Calculated properties

Within harmonic transition-state theory on RPBE//rev-vdW-DF2, the reaction Hf(CH3)2Cp2* → Hf(CH3)Cp2* + CH3* on Hf/N-terminated HfN(100) is found to have a log10(k_rev/s⁻¹) at 300 °C, per site at unit coverages of 3.4 and a log10 of the probability of reaction per surface impingement from the gas at 300 °C of -17.3.

Within DD-r²SCAN + one-dimensional multiphonon theory with HSE06 coupling, a Ga-on-Ti substitution in rutile TiO2 [P42/mnm] (total spin moment of 1 μB in the 0 charge state and 0 μB in the -1 charge state) (remark: depends on the cell's size; the host also self-traps holes; from an extrapolated curve; other routes probably dominate; such values missed their lab check badly, and real capture can be far faster) is found to have a hole-capture cross section of the -1 charge state at room temperature, direct multiphonon process of 8e-16 cm².

A Zr-on-Al substitution in alpha-Al2O3 (total spin moment of 0 μB in the +1 charge state and 1 μB in the 0 charge state) was studied in HISS + one-dimensional multiphonon theory with HSE06 coupling (remark: the carrier changes its orbital on the way; from an extrapolated curve; other routes probably dominate; depends on where the coupling is taken; such values missed their lab check badly, and real capture can be far faster), where its direct MPE electron capture cross section at room temperature (initial charge +1) equals 2.6e-17 cm².

A C atom (bonded to 2 H and 2 C) of intact adsorbed CpH on bare (110)-oriented molybdenum surface (surface coverage 0.89 nm⁻²) was studied in PBEsol ΔSCF on r²SCAN+rVV10 geometries (remark: its lab check passed, but had no case like this), where its C 1s binding energy (referenced to the Fermi level, calibrated to one measured line) equals 284.88 eV.

Within r2SCAN, an O atom (bonded to 2 Ga and 1 Zn at 1.86 to 1.92 Å) in amorphous indium gallium zinc oxide with an atomic ratio of In:Ga:Zn = 1:4:1 (non-defective cell, melt-quench realization 4) (remark: such values missed their lab check; a learned potential made the glass) is found to have a C_Q (e²qQ/h) of ¹⁷O of 5.38 MHz and an asymmetry parameter of the nuclear quadrupole interaction of 0.63.

Within r²SCAN+rVV10, layered hexagonal GaN alloyed with Zn and Ge (16.7% and 16.7% of the cation sublattice, respectively), flat layers imposed (relaxed lattice parameters and positions (zero stress), one Ga32Zn8Ge8N48 SQS, no configurational averaging) (remark: not checked against measurements) is found to have an energy relative to the wurtzite phase of 460.3 meV per formula unit.

the gas-phase dissociative ionization e⁻ + Al(MeCp)Me2 → AlMe2⁺ + MeCp + 2 e⁻ was studied in CCSD(T)//ωB97X-D3(BJ) (remark: not checked against measurements), where its thermodynamic energy threshold E_thr at 0 K equals 9.56 eV.

Within LAK on r²SCAN geometries, a Ga atom (bonded to 4 O; to 5 O without the defect; 3.33 Å from the defect) at interstitial H (charge -1; as a hydroxyl; nearest metals Ga at 2.4 Å, Zn at 2.5 Å, Zn at 3.1 Å, Ga at 3.1 Å and Zn at 3.2 Å) in amorphous GaZnO_x (Ga/Zn = 2/1) (remark: such values missed their lab check; a learned potential made the glass; it may ionize in a larger cell; metals trap two of the electrons; the sign means little, as η is near 1) is found to have a nuclear quadrupole coupling constant C_Q of ⁷¹Ga of 5.3 MHz.

Within r2SCAN, Zn diffusion along the Σ11 (113)[1-10] symmetric tilt grain boundary in fcc Rh (remark: this method missed its lab check) is found to have a diffusion activation energy along [1-10], including any defect formation of 2.33 eV, a diffusion activation energy along [33-2], including any defect formation of 3.12 eV, a minimum activation energy over directions, referenced to bulk diffusion of -1.15 eV and a minimum Qgb plus segregation energy, relative to lattice diffusion of -1.28 eV.

Cleavage on the (111) plane of InAs [F-43m] (cut between atomic planes 2.65 Å apart, with In outermost on one side and As on the other) was studied in r2SCAN, where its normal traction Tn at rigid opening δ = 1.4 Å equals 8.98 GPa, its normal traction Tn at rigid opening δ = 1.9 Å equals 4.85 GPa, its normal traction Tn at rigid opening δ = 2.6 Å equals 1.74 GPa and its normal traction Tn at rigid opening δ = 3.6 Å equals 0.33 GPa.

Hf0.5Zr0.5O2 + 3.12 at.% Ba (cation basis), orthorhombic Pbca, antipolar, with 1.56% of O sites empty to balance the dopant charge (on a (001) polar-phase template at +2% epitaxial strain, in its own energetically favored orientation, one Zr16Hf15BaO63 quasirandom configuration) was studied in HSE06 on r²SCAN+rVV10 geometries (remark: not checked against measurements), where its computed electronic band gap (counting any defect levels) equals 5.5 eV.

Within PBE0-D3(BJ)/SMD//B3LYP-D4, aqueous Si-N bond scission in Si(NHSiH3)F2-NHSiH3 (a cluster representing silicon nitride) by H3PO4 in the presence of H3O⁺ (microsolvated by 3 additional H2O, c(preassociated etchant) = 1 mol/L, associative path) (remark: this method missed its lab check) is found to have a Gibbs free energy of the reactant complex relative to the separated reactants at 25 °C of 26.6 kJ/mol, a Gibbs energy of activation Δ‡G for TS1 measured from the isolated reactants (formation of the Si-O bond, 25 °C) of 50.3 kJ/mol, a ΔG(INT1, adduct) at 25 °C relative to separated reactants of 14.3 kJ/mol, a free energy of intermediate 2 (an adduct) with respect to the isolated reactants at 25 °C of -2.4 kJ/mol and a relative Gibbs energy of the post-reaction complex (25 °C, separated reactants as zero) of -43.3 kJ/mol.